Crystal; Space group; Functional; Remark; Mixing energy relative to Mg3SeTe2 and Mg3STe2 in the Immm structure [meV/atom]
Mg6SeSTe4; C2/m; revPBE; doubtful: the cell and its end members may not have kept one structure; 0.668